First-principles data

r²SCAN+SOC run on hexagonal LaPt6Ga4 (P-6m2, hexagonal), Li atom occupying a Ga lattice site (Li_Ga) (9-fold site), 1 in every 12 substituted finished: average DOS within approximately ±0.4 eV of the Fermi level = 0.380 states/eV per atom
r²SCAN+rVV10 run on Mg5Rh6Cu (C2/m), Pd substituting for Rh (next to 2 Cu, 6 Mg and 6 Rh), 1 in 12 finished: average DOS within approximately ±0.4 eV of the Fermi level = 0.727 states/eV per atom
DFT (PBEsol) run on tetragonal FeRh2S4 (I4_1/amd, tetragonal), Cl atom occupying a S lattice site (Cl_S), 1 in every 16 substituted (remark: doubtful) finished: average DOS within approximately ±0.4 eV of the Fermi level = 0.547 states/eV per atom, degree of spin polarisation around EF = -0.04 %, net spin magnetisation per cell = 0.309 Bohr magnetons, maximum local spin moment = 1.464 Bohr magnetons
DFT (PBEsol) run on L12 TaCo3 (Pm-3m, cubic), Sb atom occupying a Ta lattice site (Sb_Ta), 1 in every 8 substituted finished: average DOS within approximately ±0.4 eV of the Fermi level = 1.128 states/eV per atom
DFT (r2SCAN) run on hexagonal IrZnGa (P-62m, hexagonal), neutral missing Ga atom (v_Ga), 27-atom supercell finished: average DOS within approximately ±0.4 eV of the Fermi level = 0.349 states/eV per atom
vdW-DF-C09 run on monoclinic ordered TaMo0.5W0.5S1.5Se2.5 (Cm, monoclinic) finished: average DOS within approximately ±0.4 eV of the Fermi level = 0.352 states/eV per atom
hybrid DFT (HSE06) run on Ca2Au4AgGa3 (P-4m2), neutral Ga interstitial, 30-atom cell finished: average DOS within approximately ±0.4 eV of the Fermi level = 0.324 states/eV per atom
optB88-vdW run on hexagonal LaPdP (P6_3/mmc, hexagonal), Pt atom occupying a Pd lattice site (Pt_Pd), 1 in every 8 substituted (remark: doubtful) finished: average DOS within approximately ±0.4 eV of the Fermi level = 0.383 states/eV per atom